Simulation summary

## aqueous conversion of [Zn(C2H3O2)3(H2O)3]⁻ (octahedral, singlet, ligand bound by 3 carboxyl O) to [Zn(C2H3O2)3(H2O)2]⁻ (trigonal bipyramidal, singlet, ligand bound by 3 carboxyl O), balanced by liquid water; ligand, in any protonation state: acetate
PBE0-D3(BJ)/SMD//B3LYP-D4 with no outer waters results
remark: not checked against measurements
standard ΔG at 25 °C: -14.5 kJ mol⁻¹